When the (100) ThCr2Si2-type RbCo$_2$Se$_2$ surface (7.6-Å-thick slab) is calculated with DFT (r2SCAN), the electronic DOS in a window of about ±0.2 eV centered on the Fermi energy is 0.320 states/eV per atom, the spin polarization P close to the Fermi level is -44.24 % and the maximum local spin moment is 2.164 Bohr magnetons.